A neutral Nb antisite on the W site (next to 3 S and 3 Se) in NbWS3Se (P1, #1) (24-atom supercell, elemental reference states) was studied in r2SCAN+D3(BJ), where its formation energy equals -0.91 eV.

Within PBE, a neutral Ga vacancy in CuAu-ordered GaAlAs2 (P-4m2) (32-atom cell, from the pure elements) is found to have a formation energy of 3.60 eV.

Within WC, a neutral Al antisite on the Ga site (site 3 of 3) in Ga3AlN4 (P3m1, #156) (32-atom supercell, elemental reference states) (remark: doubtful: it includes the strain energy of another functional's geometry) is found to have a formation energy of -1.91 eV.

Within PBEsol, a neutral Cu vacancy in Mg3CuO4 (Pm-3m) (32-atom cell, from the pure elements) is found to have a formation energy of 0.57 eV.

A neutral vacancy on the Zn sublattice in stannite CuZn2InSe4 (32-atom supercell, elemental reference states) was studied in PBEsol, where its formation energy equals 2.23 eV.

The neutral O interstitial in PdAu (R-3m, #166) (Au-rich limit, 32-atom supercell under +0.8% (0001) biaxial strain ({111} of the parent cubic lattice)) was studied in r2SCAN (remark: doubtful: it includes the strain energy of another functional's geometry), where its formation energy equals 1.33 eV.

A neutral Nb antisite on the Ti site in NbTiS4 (P-6m2, #187) (24-atom supercell, elemental reference states) was studied in PBE+D3(BJ), where its formation energy equals 0.57 eV.

Within PBE+D3(BJ), the neutral H interstitial in hexagonal HgO (24-atom host supercell, O-rich regime) is found to have a formation energy of -0.27 eV.

Within PBEsol, a neutral As interstitial in CuPt-ordered In2PAs (R3m) (28-atom cell, from the pure elements) (remark: doubtful) is found to have a formation energy of 2.55 eV.

A neutral vacancy on the Si sublattice in CdSiAs2 (R3m, #160) (28-atom supercell, elemental reference states) was studied in PBEsol, where its formation energy equals -0.32 eV.

A neutral vacancy on the Ga sublattice in LiGaS2 (R3m, #160) (28-atom supercell, elemental reference states) was studied in PBE+D3(BJ) (remark: doubtful: it includes the strain energy of another functional's geometry), where its formation energy equals 4.58 eV.

Within PET-OMat-S (machine-learned potential), a neutral W antisite on the Se site in WSeTe (P-6m2, #187) (24-atom supercell, elemental reference states) (remark: doubtful: it includes the strain energy of another functional's geometry) is found to have a formation energy of 5.20 eV.

A neutral Mo interstitial in 2H-MoSe2 (P63/mmc) (24-atom cell, Se-rich) was studied in LDA (remark: doubtful: it includes the strain energy of another functional's geometry), where its formation energy equals 4.80 eV.

A neutral Sb vacancy in Ti3Sb (Pm-3n) (32-atom cell, Ti-rich) was studied in r2SCAN (remark: doubtful: it includes the strain energy of another functional's geometry), where its formation energy equals 3.10 eV.

A neutral Te interstitial in Cd6Se5Te (R3) (24-atom cell, from the pure elements) was studied in SevenNet-l3i5+D3(BJ) (machine-learned potential), where its formation energy equals 1.37 eV.

A neutral Sb-on-In antisite (site 4 of 4) in In6SbAs4P (Cm) (36-atom cell, from the pure elements) was studied in PBEsol (remark: doubtful), where its formation energy equals 1.46 eV.

A neutral vacancy on the S sublattice in a sheet of Al2SeS (36-atom supercell, elemental reference states) was studied in SevenNet-0 (machine-learned potential), where its formation energy equals 2.61 eV.

A neutral Si-on-Ge antisite (site 3 of 3) in Ge3SiO8 (P2) (24-atom cell, from the pure elements) was studied in rSCAN (remark: doubtful: it includes the strain energy of another functional's geometry), where its formation energy equals -2.73 eV.

The neutral Li interstitial in Ba2SrTi3O9 (P4mm, #99) (30-atom supercell, elemental reference states) was studied in LDA, where its formation energy equals 0.32 eV.

Within PET-OMat-S (machine-learned potential), a neutral vacancy on the Ta sublattice in VTaSe4 (P-6m2, #187) (24-atom supercell, elemental reference states) (remark: doubtful: it includes the strain energy of another functional's geometry) is found to have a formation energy of 4.03 eV.

Within PBEsol, a neutral vacancy on the S sublattice (next to 3 Be and 1 Mg) in MgBeZn2S4 (R3m, #160) (32-atom supercell, elemental reference states) is found to have a formation energy of 4.62 eV.

Within PBEsol, a neutral O interstitial in LaYNb2O8 (C2, #5) (24-atom supercell, elemental reference states) is found to have a formation energy of 1.26 eV.

Within SevenNet-l3i5+D3(BJ) (machine-learned potential), a neutral vacancy on the Sc sublattice in Sc2InAlN4 (R-3m, #166) (32-atom supercell, elemental reference states) is found to have a formation energy of 7.25 eV.

Within optB88-vdW, a neutral vacancy on the Se sublattice (site 2 of 8) in TaNb3Se8 (P3m1, #156) (36-atom supercell, elemental reference states) (remark: doubtful: it includes the strain energy of another functional's geometry) is found to have a formation energy of 2.71 eV.

A neutral vacancy on the Al sublattice (site 2 of 3) in GaAlP2 (P3m1, #156) (36-atom supercell, elemental reference states) was studied in vdW-DF-cx (remark: doubtful: it includes the strain energy of another functional's geometry), where its formation energy equals 4.60 eV.

Within LAK, a neutral vacancy on the O sublattice (site 2 of 6) in monoclinic WO3 (P21/c, #14) (32-atom host supercell, W-rich regime) (remark: doubtful: it includes the strain energy of another functional's geometry) is found to have a formation energy of 1.79 eV.

Within PBE, a neutral Al interstitial in NbAl12 (Im-3, #204) (26-atom host supercell, Al-rich regime) (remark: doubtful: it includes the strain energy of another functional's geometry) is found to have a formation energy of 1.67 eV.

Within SevenNet-l3i5 (machine-learned potential), a neutral vacancy on the P sublattice (site 4 of 4) in InAl2P3 (Pmm2, #25) (24-atom supercell, elemental reference states) is found to have a formation energy of 4.17 eV.

A neutral As antisite on the In site (next to 1 As and 3 Sb) in In3Ga2As3Sb2 (Cm, #8) (30-atom supercell, elemental reference states) was studied in r2SCAN+D4 (remark: doubtful: it includes the strain energy of another functional's geometry), where its formation energy equals 1.41 eV.

A neutral Mo vacancy (site 1 of 3) in WMo3SeTe7 (P3m1) (36-atom cell, from the pure elements) was studied in r2SCAN (remark: doubtful: it includes the strain energy of another functional's geometry), where its formation energy equals 3.82 eV.

Within PBEsol, a neutral vacancy on the Ga sublattice (site 2 of 2) in InGa5As6 (P31m, #157) (36-atom supercell, elemental reference states) is found to have a formation energy of 2.92 eV.

A neutral vacancy on the Cu sublattice in Mg2Cu3Zn (R-3m, #166) (24-atom supercell, elemental reference states) was studied in PBE, where its formation energy equals 1.01 eV.